Simulation summary

Ni$_3$AgCu$_2$Al$_2$ in R3m by HSE => average DOS within approximately ±0.2 eV of the Fermi level 0.372 states/eV per atom
TaC$_2$ in P6/mmm by RPA@r2SCAN => formation energy from the elements 1.34 eV atom⁻¹
Ti2PtSe6 in C2/m, at 1.5 GPa by r²SCAN => average DOS within approximately ±0.2 eV of the Fermi level 0.105 states/eV per atom
BaSr$_4$Sc in Amm2 by r²SCAN => density 2.959 g/cm³, average nearest-neighbor distance 3.994 angstrom, lattice parameter a 6.747 angstrom, b 12.31 angstrom, c-axis length 7.201 angstrom, mean bond length between the Sc site and its 12 nearest neighbours 4.098 angstrom
LuCoGe$_3$ in I4mm by LDA (VWN) => average DOS within approximately ±0.2 eV of the Fermi level 0.293 states/eV per atom
Mn$_4$Pt$_4$Ni in I4/mmm by HSE (remark: not the ground state) => average DOS within approximately ±0.2 eV of the Fermi level 0.380 states/eV per atom, DOS spin polarization near E$_F$ -34.83 %, maximum local spin moment 4.139 μ_B
Li$_5$PS$_4$Cl$_2$ in Amm2, uniaxial strain ∥ [010]: -4.5%, transverse dimensions constant by PET-OMAD-S (machine-learned potential) => E$_{strained}$ − E$_{unstrained}$ 6.225 meV per atom, uniaxial stress (tension positive) -2.567 GPa
MnBi2S4 in C2/m, spins alternating (001) planes by WC => magnetization M 0.00 μB per atom
CaS$_2$ in Pna2$_1$ by vdW-DF-C09 => Debye temperature (elastic) 345.9 K
RuInO$_4$ in P2$_1$/c by vdW-DF-cx => magnetization M 0.17 μB per atom
LiSmPd$_2$P$_2$ in P$\bar{3}$m1 by r2SCAN+SOC => average DOS within approximately ±0.2 eV of the Fermi level 1.008 states/eV per atom, maximum local spin moment 5.154 μ_B, maximum absolute site-resolved orbital moment m$_{orb}$ 0.424 μ_B
CaAg$_2$GeS$_3$Se in P2$_1$ by PET-OMat-S (machine-learned potential) => frequency of the lowest Γ-point optical mode (negative values denote imaginary frequencies) 32.10 cm-1
RhNi$_3$Al$_4$ in P4/mmm by PET-OMat-S (machine-learned potential) => polycrystalline shear modulus in the Voigt-Reuss-Hill approximation 61.86 GPa, Young's modulus (Voigt–Reuss–Hill average) 164.9 GPa, C$_{11}$ 192.2 GPa, C$_{12}$ 159.3 GPa, C$_{13}$ 139.9 GPa, C$_{33}$ 217.4 GPa
YAuOS in Cmme, under biaxial strain of +2% in the (001) plane by OFR2 => cell volume per atom 17.5 Å³/atom
Sr2TaPt4Si3 in P-4m2 by GGA-PBEsol => frequency of the lowest Γ-point optical mode (negative values denote imaginary frequencies) 60.30 cm-1
NbPtIn in P$\bar{6}$2m by GGA-PBEsol => cell volume per atom 17.4 Å³/atom
Sr$_2$MgAsPO$_8$ in R3m by r²SCAN => density 4.393 g/cm³, average nearest-neighbor distance 1.762 angstrom, lattice parameter a 5.430 angstrom, c-axis length 19.25 angstrom, mean bond length between the Mg site and its 6 nearest neighbours 2.391 angstrom
Ta$_4$InC$_2$As in P$\bar{6}$m2 by WC => average DOS within approximately ±0.2 eV of the Fermi level 0.384 states/eV per atom
Hf$_3$Br$_2$Cl$_4$ in P3m1, under biaxial strain of -2.25% in the (0001) plane by r2SCAN+D3(BJ) => average electron effective mass 0.53 m₀
Cd$_2$In$_3$MnS$_8$ in R$\bar{3}$m by GGA-PBEsol => formation energy from the elements -0.61 eV atom⁻¹
YIrFeB$_2$ in I$\bar{4}$m2 by HISS => average DOS within approximately ±0.2 eV of the Fermi level 0.127 states/eV per atom
AgZnNbO4 in I-4, +1.5% biaxial strain in the (001) plane, other dimensions held by GGA-PBEsol => average electron effective mass 0.63 m₀
Pd$_2$NiSn in P4/nmm by r²SCAN => compression modulus 172 GPa
CSe$_2$ in Pbcn by r2SCAN+rVV10 => calculated E$_g$ 2.27 eV